DFT results

compound & space group & theory & formation energy from the elements [eV/atom] \\
\hline
Hf$_2$TiB$_6$ & P6/mmm & DFT (r2SCAN) & -1.07 \\
ordered Sr$_{0.25}$Ca$_{0.75}$Te & Pm$\bar{3}$m & DFT (r2SCAN) & -1.94 \\
TiAl$_7$ & P4/nmm & DFT (r2SCAN) & -0.20 \\
HgAl2GeAs4 & I-42m & r²SCAN+rVV10 & -0.29 \\
InSn3As & Cc & r²SCAN+rVV10 & -0.05 \\
Ag2CdSiTe4 & I-4 & DFT (r2SCAN) & -0.23 \\
tripod kagome Nd$_3$Mg$_2$Sb$_3$O$_{14}$ & - & DFT (r2SCAN) & -2.66 \\
TiSi$_2$C$_3$ & R3m & hybrid DFT (HSE06) & -0.22 \\
V$_2$MoH & I$\bar{4}$m2 & DFT (r2SCAN) & -0.16 \\
orthorhombic SmAl2C2 & Pnma & DFT (r2SCAN) & -0.16 \\
PbPt$_2$S$_3$ & P4$_1$2$_1$2 & DFT (r2SCAN) & -0.54 \\
MgHf$_2$N$_3$ & P6$_3$/mmc & DFT (r2SCAN) & -1.61 \\
CuAuO$_3$ & Cc & DFT (r2SCAN) & -0.33 \\
Fe$_2$Pd & I4/mmm & DFT (r2SCAN) & -0.04 \\
Ga$_2$OF$_4$ & Cc & DFT (PBEsol) & -2.42 \\
Sc2PbB & P63/mmc & DFT (PBEsol) & -0.30 \\